Computed values

Task: estimate the r2SCAN+U and HSE06 result for ZnNiMnO4 (P4122).
Answer: largest squared electromechanical coupling factor for thickness-shear vibration 0.0 %, largest effective transverse piezoelectric coefficient of a clamped film 0.01 C/m² and maximum piezoelectric energy-harvesting figure of merit (FOM) 0 GPa

Q: What does r2SCAN+U and HSE06 give for tetragonal NiRhNbO6 (P42nm, no. 102)?
A: The largest squared electromechanical coupling factor for thickness-shear vibration is 2.4 %, the largest effective transverse piezoelectric coefficient of a clamped film is 2.29 C/m² and the maximum piezoelectric energy-harvesting figure of merit (FOM) is 10.3 GPa.

Task: estimate the r2SCAN+U and HSE06 result for MgMn2Si4O12 (C2).
Answer: largest squared electromechanical coupling factor for thickness-shear vibration 1.0 %, largest effective transverse piezoelectric coefficient of a clamped film 0.34 C/m² and maximum piezoelectric energy-harvesting figure of merit (FOM) 1.7 GPa

Task: estimate the r2SCAN+U and HSE06 result for rhombohedral Ni2ScAsO6 (R3, no. 146).
Answer: largest squared electromechanical coupling factor for thickness-shear vibration 4.5 %, largest effective transverse piezoelectric coefficient of a clamped film 0.60 C/m² and maximum piezoelectric energy-harvesting figure of merit (FOM) 3.1 GPa

Q: What does r2SCAN give for orthorhombic BaAlSi4O3N5 (Cmc21, no. 36)?
A: The largest squared electromechanical coupling factor for thickness-shear vibration is 3.2 %, the largest effective transverse piezoelectric coefficient of a clamped film is 0.85 C/m² and the maximum piezoelectric energy-harvesting figure of merit (FOM) is 4.5 GPa.

Q: What does r2SCAN+rVV10 and r2SCAN give for epsilon-indium monoselenide (P-6m2, no. 187)?
A: The largest squared electromechanical coupling factor for thickness-shear vibration is 0.0 %, the largest effective transverse piezoelectric coefficient of a clamped film is 0.01 C/m² and the maximum piezoelectric energy-harvesting figure of merit (FOM) is 0 GPa.

Q: What does r2SCAN give for trigonal GeSiO4 (P3121, no. 152)?
A: The largest squared electromechanical coupling factor for thickness-shear vibration is 4.1 %, the largest effective transverse piezoelectric coefficient of a clamped film is 0.32 C/m² and the maximum piezoelectric energy-harvesting figure of merit (FOM) is 2.3 GPa.

Task: estimate the r2SCAN result for cubic Ge3As4 (P-43m, no. 215).
Answer: largest squared electromechanical coupling factor for thickness-shear vibration 1.9 %, largest effective transverse piezoelectric coefficient of a clamped film 0.37 C/m² and maximum piezoelectric energy-harvesting figure of merit (FOM) 0.85 GPa